Computed values

amorphous In-Ga oxide (In:Ga = 1:2), O atom (neighbours Ga at 1.87 Å (which has 4 O), Ga at 1.95 Å (6 O), In at 2.14 Å (5 O)), defect-free, quenched sample 7, 1 eV broadening, energy scale calibrated to ZnO's measured peak by LAK with a full core hole on r2SCAN geometries (remark: such values missed their lab check; a learned potential made the glass) => onset of the O K-edge absorption (where the cross-section reaches 0.25 Mb) 532.04 eV, centroid of the O K-edge absorption (over 528 to 548 eV) 538.68 eV, peak energy of the O K-edge absorption (1st of 3 peaks) 534.2 eV, peak energy of the O K-edge absorption (2nd of 3 peaks) 537.9 eV, peak energy of the O K-edge absorption (3rd of 3 peaks) 543.0 eV
amorphous In-Ga oxide (In:Ga = 1:5), Ga atom (bonded to 4 O; 2.72 Å from the defect) at interstitial H (charge +1; as a hydroxyl; nearest metals Ga at 2.3 Å, In at 2.6 Å, Ga at 2.7 Å, In at 2.9 Å and In at 2.9 Å) by r2SCAN (remark: such values missed their lab check; a learned potential made the glass; the sign means little, as η is near 1) => quadrupole coupling C_Q of ⁷¹Ga -23.3 MHz, field-gradient asymmetry η 1
CH3OH adsorbed on Mo(321) with a precoverage of 1.2 C6H6 nm⁻², 1.67 nm² cell by r2SCAN+rVV10//rev-vdW-DF2 (remark: the same calculation in rev-vdW-DF2 missed its lab check on clean surfaces; the clean surface's cell may differ in width) => change in adsorption energy from the clean surface (positive if weaker) 0.11 eV
monoclinic hafnium oxide, Be replacing Hf (Be_Hf), charge -1, spin 1/2, about C1 symmetry, nucleus: Hf with 7 O at 2.03 to 2.20 Å, 2.19 Å from the atom with the most spin by DD-PBE0 on HSE06 geometries (remark: this charge is never the stable one) => net spin on the atom (in its Voronoi cell) -0.013 electrons
Ti2CN in I41/amd, #141, V_Ti-mediated Zn_Ti diffusion, an ordered alloy by r2SCAN (remark: this method missed its lab check) => activation energy of diffusion at a fixed vacancy concentration 3.92 eV
monolayer α-In2Se3-type In2SSe2 whose planes run S, In, Se, In, Se from the bottom, the polar form is the one with its fourfold metal below, in the reversed form with its fourfold metal above, on the polar form's lattice by PBEsol with spin-orbit coupling (remark: not checked against measurements) => valence band maximum relative to the vacuum above (at Γ) -5.125 eV, conduction band minimum relative to the vacuum above (at Γ) -4.202 eV
OH-terminated 4H-SiC(0001) (one OH per surface Si atom), band of the bend of OH bonded to Si (mixed with the Si-O stretch of OH bonded to Si; the 4th highest in wavenumber of 4 such; one mode per cell) at the reacting site after the step O-H* + Hf(NMe2)4 → O-Hf(NMe2)3* + HNMe2, 1.0 nm² cell by rev-vdW-DF2 (remark: not checked against measurements; an idealized termination; the product may have lower forms) => infrared intensity (per cell, field normal to the surface) 2.2 km/mol
extra O atom at an interstitial site near the amorphous HfO2/amorphous In2O3 interface, 6.9 Å into the amorphous In2O3 from interface 1, bonded to 2 O at charge +2, bonded to 4 In at charge -2, Fermi level at the VBM of amorphous In2O3, against O2 molecules by HSE06 (remark: one site in one model; its depth differs with its charge; not checked against measurements) => formation energy (charge +2) -2.04 eV, formation energy (charge +1) -0.57 eV, formation energy (charge -1) 3.33 eV, formation energy (charge -2) 4.53 eV
cubic boron arsenide, Cl replacing As (Cl_As), charge +2, no free-carrier scattering by r2SCAN + T-matrix and Boltzmann transport (remark: this method missed its lab check on dopants that give free carriers; rough, as an atom is too loosely held to be harmonic) => threshold defect concentration (lowering the lattice thermal conductivity at 300 K by 10%) 4.8e+17 cm⁻³, threshold defect concentration (lowering the lattice thermal conductivity at 300 K by 50%) 4.8e+18 cm⁻³
α-cristobalite SiO2(101) surface with 4.9 single silanol groups/nm², reaction In-O-H* + SiMe3(NMe2) → In-O-SiMe3* + HNMe2 (next cycle's ligand exchange; following O-H* + InMe3 → O-InMe2* + CH4 and then O-InMe2* + H2O → O-InMe(OH)* + CH4 and then O-InMe(OH)* + H2O → O-In(OH)2* + CH4; the grafted In is bonded to one O and one OH of the surface), 1.63 nm² cell by r2SCAN+rVV10 (remark: the starting surface has a lower form) => highest occupied level of the slab (before the step, relative to vacuum) -7.62 eV, lowest unoccupied level of the slab (before the step, relative to vacuum) -2.60 eV, highest occupied level of the slab (after the step, with any gaseous product gone, relative to vacuum) -6.97 eV, lowest unoccupied level of the slab (after the step, with any gaseous product gone, relative to vacuum) -2.31 eV
unmodified aluminum (111), ordered monolayer of the amine C10H6F17N (R-NH2 → RNH2*, R = 1H,1H,2H,2H-perfluorodecyl), 3.63 molecules per nm², 1 per cell by BEEF-vdW on rev-vdW-DF2 geometries (remark: this kind of calculation missed its lab check; such changes were mostly too negative; a thicker slab binds a little more weakly) => change in work function on coating -1.24 eV
the gas-phase ligand exchange ScH2Cl + AlH3 → ScH3 + AlH2Cl by PBE0-D3(BJ)//ωB97X-D3(BJ) (remark: not checked against measurements) => reaction enthalpy at 298 K 69.8 kJ/mol
antiparallel bilayer PtS2 sliding from AbC AcB to AbC BaC stacking, at -4% biaxial strain, sites lettered from the bottom, anions in capitals by rev-vdW-DF2 (remark: not checked against measurements) => peak interlayer shear stress 488 MPa
SnS2 (tin disulfide) in P-3m1, #164, 1T polytype, in shear on (0001) along [-1100], other stresses relaxed by r2SCAN+rVV10 (remark: the indices depend on the axes' setting, which may be turned 180° about c from the usual one) => shear modulus (at small strain) 9.7 GPa
amorphous In-Ga-Zn-O (In:Ga:Zn = 3:1:1), O atom (bonded to 3 In and 1 Zn; 2.46 Å from the defect) at an O vacancy holding two H (charge 0; as two H on metals; the missing O was bonded to 1 In and 2 Ga; nearest metals Ga at 2.0 Å, Ga at 2.2 Å, In at 2.7 Å, In at 3.4 Å and In at 3.6 Å) by r2SCAN (remark: such values missed their lab check; a learned potential made the glass; the sign means little, as η is near 1) => quadrupole coupling C_Q of ¹⁷O 2.74 MHz, field-gradient asymmetry η 0.96
ZrO2 (zirconia) in P42/nmc, #137, Re replacing Zr (Re_Zr), with the pure elements as reservoirs by HSE06 (remark: a hybrid suits this metal reservoir poorly; not checked against measurements) => formation energy with Fermi level at valence band top (charge +3) -0.50 eV
F-43m GaSb containing 5.5×10²⁰ cm⁻³ of S_Sb defects (3.12% of Sb sites), periodic array of neutral dopants, at the undoped r2SCAN+rVV10 lattice, no spin-orbit coupling by LAK on r2SCAN geometries (remark: not checked against measurements) => Fermi level above the conduction band edge (undoped host with as many electrons in rigid bands) 0.464 eV, density of states at the Fermi level (undoped host with as many electrons in rigid bands) 3.2e+21 per eV per cm³
alpha-Al2O3 in R-3c, Hf on Al's site next to Hf on Al's site, charge -2 by r2SCAN (remark: such values missed their lab check, which had only other elements) => initial-state Al 2p binding-energy shift from the perfect crystal (one atom 2.4 Å from the defect's centre) -1.54 eV, initial-state Al 2p binding-energy shift from the perfect crystal (one atom 2.8 Å from the defect's centre) -0.58 eV, initial-state Al 2p binding-energy shift from the perfect crystal (one atom 3.8 Å from the defect's centre) -0.66 eV, initial-state Al 2p binding-energy shift from the perfect crystal (one atom 5.6 Å from the defect's centre) -1.08 eV
Ti(N(CH3)2)2Cl2 adsorbed on Al-terminated γ-TiAl(110) precovered with 6.6 H per nm², 1.37 nm² cell by rev-vdW-DF2 (remark: the layer rearranges into a lower form than its reference) => Ti-Cl bond length within the adsorbate 2.42 Å
bixbyite indium oxide in Ia-3, #206, complex formed by C replacing O and Ga replacing In (C_O–Ga_In), charge +4, C1 symmetry, local vibrational mode: the 3rd highest of 3 found about its light atoms, mainly a stretch of Ga-C by r2SCAN (remark: its lab check passed, but had no case like this; the defect has a further local mode, which wasn't calculated) => harmonic wavenumber 805 cm-1, harmonic wavenumber (¹³C in place of ¹²C at the defect's C) 796 cm-1
hydroxylated bixbyite Y2O3(111), with 3.1 bridging OH per nm², reaction O-H* + ZnEt2 → O-ZnEt* + C2H6 (first ligand exchange), 1.94 nm² cell by r2SCAN+rVV10 => zero-point correction to the activation barrier (from the adsorbed state) -0.12 eV, zero-point correction to the transition-state energy (relative to the separated reactants) -0.11 eV, zero-point correction to the adsorption energy before reaction 0.01 eV, zero-point correction to the reaction energy (from the separated reactants to the separated products) -0.01 eV
amorphous hydrogenated silicon carbide (a-SiC:H) containing 42 at.% hydrogen (Si40C44H60 model), reaction Si-CH3 + HBr → Si-Br + CH4 of one molecule with one Si-CH3 bond, at one 1.86 Å bond picked as typical, with the attacked Si bonded to 4 C, and the leaving C to 3 H and 1 Si at angles of 107°, 113° and 114° to the bond, in the product by r2SCAN+rVV10 (remark: the glass is a bond-switching model) => Bader charge of the attacked Si 2.67 e, Bader charge of the molecule's Br -0.68 e
monolayer H-terminated Si(110) (one H per top Si atom) after uptake of a further 9.6 H atoms per nm², 1.25 nm² cell by RPBE//r2SCAN+rVV10 (remark: a rebuilt layer, which a real surface needn't reach; r2SCAN+rVV10 missed its lab check on level shifts) => shift of the vacuum level from the unmodified surface (against the potential deep in the slab) 0.09 eV
gas-phase ligand exchange ScCp2Cl + SiH3N(CH3)2 → Sc(N(CH3)2)Cp2 + SiH3Cl by ωB97M-V//ωB97X-D3(BJ) (remark: not checked against measurements) => reaction enthalpy at 298 K 90.4 kJ/mol, Gibbs energy of reaction at 100 °C and 1 bar 105.2 kJ/mol, Gibbs energy of reaction at 200 °C and 1 bar 109.0 kJ/mol, Gibbs energy of reaction at 300 °C and 1 bar 112.8 kJ/mol, Gibbs energy of reaction at 400 °C and 1 bar 116.4 kJ/mol
(0001) surface of ruthenium with every fcc hollow occupied by one hydrogen atom, F atom (bonded to Si; one of 2 alike) of intact adsorbed SiF2, coverage 0.99 per nm² by r2SCAN ΔSCF on r2SCAN+rVV10 geometries (remark: not checked against measurements; a bond of the surface opens) => core-level F 1s binding-energy shift (relative to F bonded to Si in gaseous SiF2, after adding the adsorbate-free surface's work function) -2.66 eV, initial-state part of the F 1s shift (relative to F bonded to Si in gaseous SiF2, after adding the adsorbate-free surface's work function) -0.32 eV, final-state (screening) part of the F 1s shift (relative to F bonded to Si in gaseous SiF2, after adding the adsorbate-free surface's work function) -2.34 eV
dissociation step *Al(CH3)3 → *Al(CH3)2 + *CH3 on the (110) facet of RuAl terminated by both Al and Ru by harmonic transition-state theory on r2SCAN+rVV10//rev-vdW-DF2 (remark: the same calculation in rev-vdW-DF2 missed its lab check on barriers; the slab's lower magnetic state isn't used; further bonds break past the saddle) => log10 of the forward rate constant in s⁻¹ (200 °C) 11.2, log10 of the forward rate constant in s⁻¹ (300 °C) 11.4, log10 of the forward rate constant in s⁻¹ (400 °C) 11.5, log10 of the backward rate constant in s⁻¹ (300 °C, per site at unit coverages) 7.1, log10 of the reaction probability per collision from the gas (300 °C) 0.0
amorphous Ga-Zn-O with Ga:Zn = 2:1, Zn atom (bonded to 4 O at 1.93 to 2.11 Å), defect-free, quenched sample 3 by r2SCAN with semicore states (remark: such values missed their lab check; a learned potential made the glass) => quadrupole coupling C_Q of ⁶⁷Zn 51.7 MHz
YAG garnet, interstitial Cl (Cl_i) by G0W0 from r2SCAN + r2SCAN relaxation energies (remark: a lower state may be missing; the host's gap may be too narrow; the carriers probably lie mostly on the host's atoms; the guest may have taken a host atom's site; not converged with the cell's size; not checked against measurements) => transition level above valence band (0/-1) 3.59 eV
Nb (niobium) in Im-3m, #229, freestanding 0.7-nm-thick (110)-oriented thin film, 3 atomic layers, with 6.4 H atoms/nm² adsorbed in an ordered layer on the top face, 300 K, current along [1-1-1] by RPBE on rescaled r2SCAN geometries (remark: not checked against measurements) => ballistic conductance per width (Fermi level shifted by -0.2 eV) 10.2 G₀/nm, ballistic conductance per width (Fermi level shifted by -0.1 eV) 10.4 G₀/nm, ballistic conductance per width (Fermi level shifted by +0.1 eV) 10.3 G₀/nm, ballistic conductance per width (Fermi level shifted by +0.2 eV) 10.7 G₀/nm
amorphous In-Zn-O with In:Zn = 1:3, In atom (neighbours O at 2.07, 2.22, 2.27, 2.27 and 2.37 Å; H at 1.73 Å; nearest metal Zn at 2.90 Å; 1.73 Å from the defect) at an O vacancy with one H 3.4 Å away (charge -1; as H on metal; the missing O was bonded to 3 In and 1 Zn; the metals nearest to the vacant site are In at 1.7 Å, Zn at 2.0 Å, Zn at 2.2 Å, Zn at 2.7 Å and Zn at 3.0 Å) by HSE06 ΔSCF on r2SCAN geometries (remark: not checked against measurements; a learned potential made the glass; it may ionize in a larger cell; metals trap two of the electrons, and in HSE06 such forms are almost never as stable as charge +1; without the cell's charged background, about 0.2 eV higher per unit of positive charge) => core-level In 3d binding-energy shift (relative to its element's mean in the defect-free film) -0.24 eV
the aqueous oxidation of the Si-H bond of Si(SiH3)2(OH)-H (a cluster model of silicon) by H2O2 with HF, 3 further explicit waters, etchant at 1 mol/L, its parts already together, multistep oxidation by DLPNO-CCSD(T)/CBS//B3LYP-D4 plus ωB97M-V/SMD solvation (remark: this method missed its lab check; in ωB97M-V/SMD it lies below a neighboring minimum, so is no barrier from that side) => Gibbs energy of the first transition state relative to the separated reactants (Si-O forms and H transfer, 25 °C) 77.1 kJ/mol
Janus MoSSe homobilayer with atomic sequence S-Mo-Se-Se-Mo-S and stacking sequence AbA BcB from bottom to top, at -2% biaxial strain, sites lettered from the bottom, anions in capitals by rev-vdW-DF2 with spin-orbit coupling (remark: not checked against measurements) => splitting of the top two valence bands at K 39 meV, mean electrostatic potential at the upper layer's atoms minus the lower's -28.4 mV